First-principles data

[RPBE on r2SCAN geometries] initially bare TiN(100), then modified (added Cl: 11.2 per nm²), recoil ejection of Cl from the surface, kick along the outward normal to the Cl atom, which has 1 Cl-Ti bond to the surface and is outermost, 0.71 nm² cell at 0 K (remark: not checked against measurements): energy cost of removing a neutral chlorine atom with all atomic positions fixed = 3.11 eV